DFT results

crystal & space group & functional & remark & formation energy from the elements [eV/atom] \\
\hline
chalcopyrite CaGeN2 & - & PET-MAD-S 1.6 (machine-learned potential) & - & -0.82 \\
VWN2 & Pmm2 & revPBE & doubtful: it includes the strain energy of another functional's geometry & -0.52 \\
MgZnAl4O8 & F-43m & SevenNet-0 (machine-learned potential) & - & -2.84 \\
Zn2Cd2S3Se & Cm & optB88-vdW & - & -0.80 \\
Mg2SnPBr3 & P4/mmm & DFT (PBEsol) & - & -0.90 \\
Ga4SbAs3 & P-43m & PET-OMat-S (machine-learned potential) & - & -0.26 \\
CoNiP2 & Pmma & PET-OMat-S (machine-learned potential) & - & -0.46 \\
SnGe5C6 & Cm & WC & doubtful: it includes the strain energy of another functional's geometry & 0.47 \\
NbW2Si6 & C2/m & DFT (PBE) & - & -0.38 \\
CsSn2Cl5 & I4/mcm & SCAN & doubtful: it includes the strain energy of another functional's geometry & -1.46 \\
AuCdSn2 & P-3m1 & DFT (PBEsol) & - & -0.11 \\
zincblende SiGe & - & DFT (PBEsol) & - & 0.02 \\